Computed values

When the point defect Ru_Ga in GaN (charge +2, spin 1/2, about Cs symmetry, nucleus: Ga with 4 N at 1.92 to 2.07 Å, 3.19 Å from the atom with the most spin) is calculated with HSE06 (remark: the isotropic part lacks core polarization), the ⁶⁹Ga isotropic hyperfine coupling is 35.4 MHz and the ⁶⁹Ga anisotropic hyperfine parameter b (A∥ = a + 2b) is 7.53 MHz.